DFT results

PBE+rVV10L predicts that AgCu2Sn (space group Pmn21) (+1% biaxial strain in the (001) plane, other dimensions held) has a D(E) averaged from about 0.2 eV below to about 0.2 eV above E_F of 0.289 states/eV per atom.